monoclinic Tl2In3Br3I2 (#12) was studied in sX-LDA (remark: doubtful: it includes the strain energy of another functional's geometry), where its energy of mixing ΔE_mix (reference states: Tl5Br3I2 and In5Br3I2, both in space group C2/m) equals 0.899 meV/atom.